Simulation summary

According to r2SCAN meta-GGA, Al on the Si site at the (011) twin boundary in MnP-type NiSi (solute replacing Si at 0.9 Å from the GB plane, coverage of 1 atom per 0.66 nm²) (remark: not checked against measurements) has an impurity segregation energy with respect to a substitutional lattice site in bulk NiSi (negative if bound) of 0.07 eV.
According to r2SCAN+rVV10, Ni substituting for Si at the coincidence interface of Pnma NiSi(010) with two sheets of graphene (substituting on the most compressed Si site, one antisite atom per 1.13 nm², matched at 4:21 surface cells, rotated by 12.6°, graphene strained by 2.4% and 1%) (remark: not checked against measurements; an idealized interface, with no sites tried inside the graphene) has an impurity segregation energy with respect to a substitutional lattice site in bulk NiSi (negative if bound) of 0.15 eV.